Computed values

Boltzmann equation in the hybrid HSE06 predicts that LuMoO4 (P-1) (temperature: 300) has an average lattice thermal conductivity at room temperature (HSE06) of 6.89 W/m·K, a phonon thermal conductivity κph in the direction where it is lowest, from the Boltzmann equation with HSE06 at room temperature of 4.95 W/m·K, a ratio of largest to smallest principal lattice thermal conductivity at room temperature from the phonon Boltzmann equation at the HSE06 level of 1.72, an average phonon broadening relative to mode frequency at room temperature from the BTE with the HSE06 hybrid functional of 1.68 % and a wave-like tunneling fraction of κL at room temperature from the Boltzmann transport equation with HSE06 of 3.74 %.

Boltzmann equation in the hybrid HSE06 predicts that Sr2Ga2GeO7 (P21) (temperature: 300) has an average lattice thermal conductivity at room temperature (HSE06) of 2.02 W/m·K, a phonon thermal conductivity κph in the direction where it is lowest, from the Boltzmann equation with HSE06 at room temperature of 1.77 W/m·K, a ratio of largest to smallest principal lattice thermal conductivity at room temperature from the phonon Boltzmann equation at the HSE06 level of 1.26, an average phonon broadening relative to mode frequency at room temperature from the BTE with the HSE06 hybrid functional of 3.36 % and a wave-like tunneling fraction of κL at room temperature from the Boltzmann transport equation with HSE06 of 24.07 %.

Boltzmann equation in the hybrid HSE06+D3 predicts that Sn2O3 (P21/c) (temperature: 300) has an average lattice thermal conductivity at room temperature (HSE06) of 9.4 W/m·K, a phonon thermal conductivity κph in the direction where it is lowest, from the Boltzmann equation with HSE06 at room temperature of 4.06 W/m·K, a ratio of largest to smallest principal lattice thermal conductivity at room temperature from the phonon Boltzmann equation at the HSE06 level of 3.37, an average phonon broadening relative to mode frequency at room temperature from the BTE with the HSE06 hybrid functional of 0.99 % and a wave-like tunneling fraction of κL at room temperature from the Boltzmann transport equation with HSE06 of 2.51 %.

Boltzmann equation in the hybrid HSE06 predicts that triclinic BaMg₃GeN₄ (#2) (temperature: 300) has an average lattice thermal conductivity at room temperature (HSE06) of 4.2 W/m·K, a phonon thermal conductivity κph in the direction where it is lowest, from the Boltzmann equation with HSE06 at room temperature of 3.67 W/m·K, a ratio of largest to smallest principal lattice thermal conductivity at room temperature from the phonon Boltzmann equation at the HSE06 level of 1.38, an average phonon broadening relative to mode frequency at room temperature from the BTE with the HSE06 hybrid functional of 1.30 % and a wave-like tunneling fraction of κL at room temperature from the Boltzmann transport equation with HSE06 of 11.77 %.

Boltzmann equation in the hybrid HSE06 predicts that orthorhombic HfV₂O₆ (#60) (temperature: 300) (remark: without scattering by spins) has an average lattice thermal conductivity at room temperature (HSE06) of 3.14 W/m·K, a phonon thermal conductivity κph in the direction where it is lowest, from the Boltzmann equation with HSE06 at room temperature of 2.84 W/m·K and a ratio of largest to smallest principal lattice thermal conductivity at room temperature from the phonon Boltzmann equation at the HSE06 level of 1.26.

Boltzmann equation in the hybrid HSE06 predicts that La2SbS5 (Pbam) (temperature: 300) has an average lattice thermal conductivity at room temperature (HSE06) of 1.71 W/m·K, a phonon thermal conductivity κph in the direction where it is lowest, from the Boltzmann equation with HSE06 at room temperature of 1.30 W/m·K, a ratio of largest to smallest principal lattice thermal conductivity at room temperature from the phonon Boltzmann equation at the HSE06 level of 1.91, an average phonon broadening relative to mode frequency at room temperature from the BTE with the HSE06 hybrid functional of 2.77 % and a wave-like tunneling fraction of κL at room temperature from the Boltzmann transport equation with HSE06 of 18.59 %.

Boltzmann equation in the hybrid HSE06 predicts that trigonal ScCrTeO₆ (#150) (temperature: 300) (remark: without scattering by spins) has an average lattice thermal conductivity at room temperature (HSE06) of 13.46 W/m·K, a phonon thermal conductivity κph in the direction where it is lowest, from the Boltzmann equation with HSE06 at room temperature of 12.81 W/m·K and a ratio of largest to smallest principal lattice thermal conductivity at room temperature from the phonon Boltzmann equation at the HSE06 level of 1.08.

Boltzmann equation in the hybrid HSE06 predicts that AgHg2InS4 (I-42m) (temperature: 300) has an average lattice thermal conductivity at room temperature (HSE06) of 1.1 W/m·K, a phonon thermal conductivity κph in the direction where it is lowest, from the Boltzmann equation with HSE06 at room temperature of 1.04 W/m·K, a ratio of largest to smallest principal lattice thermal conductivity at room temperature from the phonon Boltzmann equation at the HSE06 level of 1.03, an average phonon broadening relative to mode frequency at room temperature from the BTE with the HSE06 hybrid functional of 3.95 % and a wave-like tunneling fraction of κL at room temperature from the Boltzmann transport equation with HSE06 of 10.10 %.

Boltzmann equation in the hybrid HSE06 gives triclinic Gd₃CuO₆ (#2) (temperature: 300) (remark: without scattering by spins) an average lattice thermal conductivity at room temperature (HSE06) of 3.49 W/m·K, a phonon thermal conductivity κph in the direction where it is lowest, from the Boltzmann equation with HSE06 at room temperature of 2.94 W/m·K and a ratio of largest to smallest principal lattice thermal conductivity at room temperature from the phonon Boltzmann equation at the HSE06 level of 1.33.

Boltzmann equation in the hybrid HSE06 gives Zn5In2S8 (P2) (temperature: 300) an average lattice thermal conductivity at room temperature (HSE06) of 9.51 W/m·K, a phonon thermal conductivity κph in the direction where it is lowest, from the Boltzmann equation with HSE06 at room temperature of 8.03 W/m·K, a ratio of largest to smallest principal lattice thermal conductivity at room temperature from the phonon Boltzmann equation at the HSE06 level of 1.33, an average phonon broadening relative to mode frequency at room temperature from the BTE with the HSE06 hybrid functional of 1.58 % and a wave-like tunneling fraction of κL at room temperature from the Boltzmann transport equation with HSE06 of 1.32 %.

Boltzmann equation in the hybrid HSE06 predicts that orthorhombic CdInSbTe (#31) (temperature: 300) has an average lattice thermal conductivity at room temperature (HSE06) of 5.6 W/m·K, a phonon thermal conductivity κph in the direction where it is lowest, from the Boltzmann equation with HSE06 at room temperature of 5.12 W/m·K, a ratio of largest to smallest principal lattice thermal conductivity at room temperature from the phonon Boltzmann equation at the HSE06 level of 1.16, a mode-averaged phonon linewidth normalized by frequency at room temperature with the HSE06 hybrid functional of 1.5 % and a wave-like tunneling fraction of κL at room temperature from the Boltzmann transport equation with HSE06 of 1.24 %.

Boltzmann equation in the hybrid HSE06 predicts that La2ZrO5 (Pnma) (temperature: 300) has an average lattice thermal conductivity at room temperature (HSE06) of 4.74 W/m·K, a phonon thermal conductivity κph in the direction where it is lowest, from the Boltzmann equation with HSE06 at room temperature of 3.46 W/m·K, a ratio of largest to smallest principal lattice thermal conductivity at room temperature from the phonon Boltzmann equation at the HSE06 level of 2.05, an average phonon broadening relative to mode frequency at room temperature from the BTE with the HSE06 hybrid functional of 2.62 % and a wave-like tunneling fraction of κL at room temperature from the Boltzmann transport equation with HSE06 of 9.84 %.